Calculated properties

one-shot HSE06 on r²SCAN+rVV10 orbitals and geometries run on slab model of the orthorhombic Pca21 HfO2 (100) surface (free-standing, 2 cation layers), bulk P along [001], H2O surface density of 2 per 25 Å² on each of the two faces (remark: not checked against measurements; sensitive to the arrangement of H; the k-mesh can miss a band edge) finished: mean electron affinity χ of the two faces, referenced to the bulk conduction band minimum = 0.61 eV
one-shot HSE06 on r²SCAN+rVV10 orbitals and geometries run on freestanding ZrO2 membrane with (-101) faces and 8 cation layers, derived from the monoclinic P21/c polymorph, 4 H2O adsorbed on each surface per 35 Å² cell (remark: not checked against measurements; some molecules are loosely bound and turn easily; sensitive to the arrangement of H; the k-mesh can miss a band edge) finished: mean electron affinity χ of the two faces, referenced to the bulk conduction band minimum = 1.67 eV
one-shot HSE06 on r²SCAN+rVV10 orbitals and geometries run on freestanding Hf0.5Zr0.5O2 membrane with (100) faces and 4 cation layers, derived from the monoclinic P21/c polymorph, Hf and Zr ordered on alternating planes, unpassivated (remark: not checked against measurements; the k-mesh can miss a band edge) finished: mean electron affinity χ of the two faces, referenced to the bulk conduction band minimum = 3.12 eV